Computed values

With SevenNet-l3i5 (machine-learned potential), we obtain for HfN4V3 (P4/mmm) an elastic constant C44 of 16.08 GPa, a Poisson's ratio (Hill average) of 0.429, a longitudinal speed of sound in a polycrystal of 7.335 km/s, a transverse speed of sound in a polycrystal of 2.593 km/s and an elastic Debye temperature of 413.4 K.
Calculations on AlInN2 (Pna21) with PBE yield a volume of 13 Å³/atom.
Calculations on MgSe2Zn (P3m1) (-1% uniaxial strain along [1-100]) with PBE yield an energy relative to the unstrained cell of 0.457 meV/atom and a uniaxial stress, positive in tension of -0.547 GPa.
With r2SCAN, we obtain for RuN (P-62m) a density of states within about 0.2 eV of the Fermi level of 0.900 states/eV per atom.
Calculations on Cr2HfCN2 (I4/mmm) (+6.75% shear strain between [110] and [001]) with PBE (remark: not the ground state) yield a net magnetic moment of 0.8 μB/atom.
Calculations on MgMn6Sn6 (P6/mmm) (no spin) with PBEsol yield an energy relative to the ferromagnetic start of 405.5 meV per Mn atom.
With LDA, we obtain for Ba3BiNaO6 (R-3c) a volume of 17 Å³/atom.
With SevenNet-0 (machine-learned potential), we obtain for NiRu (P4/mmm) a lowest optical phonon at the zone centre (negative if imaginary) of 125.7 cm⁻¹.
With PET-OMAD-S+D3(BJ) (machine-learned potential), we obtain for Al3AsPSb (P3m1) (+2% uniaxial strain along [11-20], other dimensions held) a lowest optical phonon at the zone centre (negative if imaginary) of 50.32 cm⁻¹.
Calculations on Fe2Pd4GeSi (P4/mmm) with PBE (remark: not the ground state) yield a density of states within about 0.2 eV of the Fermi level of 0.933 states/eV per atom, a spin polarisation near the Fermi level of -63.36 % and a largest spin moment on one atom of 2.672 μB.
With PBEsol, we obtain for gadolinium copper oxide (I4/mmm) a net magnetic moment of 2.0 μB/atom.
Calculations on ClPbSbSn (R3m) (-1% biaxial strain in the (0001) plane) with r2SCAN yield an energy relative to the unstrained cell of 1.005 meV/atom and a mean in-plane stress, positive in tension of -0.505 GPa.
With r2SCAN+D3(BJ), we obtain for Mo3S6Se2W (Cm) (+4.5% biaxial strain in the (100) plane, other dimensions held) a theoretical band gap of 0.3 eV.
With PBE, we obtain for Al2BiLaO6 (R32) (remark: doubtful) a hole mass (harmonic mean over directions) of 1.380 m_e.
With LDA, we obtain for CuRh (P-6m2) a net magnetic moment of 0.0 μB/atom.
With SevenNet-0 (machine-learned potential), we obtain for Ge2MgY2 (P4/mbm) (-3% biaxial strain in the (100) plane) a volume of 22 Å³/atom.